| Compound | Space group | System | Functional | Result |
|---|---|---|---|---|
| rhombohedral CaTaN2 | #166 | (11-20) slab, 9.4 Å film | DFT-r2SCAN | γ_surf 1.94 J/m2 |
| monoclinic yttria | #12 | hydrogen substituting for oxygen (HO) (site 5 of 5), 1 in 18 | DFT-HSE06 | ΔE_sub 6.10 eV |
| tetragonal BaGaAl | #129 | (100) slab, 4.4 Å film | rSCAN | IP 2.83 eV |
| monoclinic Au2Cu3Al2 | #12 | - | SCAN+rVV10 | calculated bandgap energy 0.00 eV |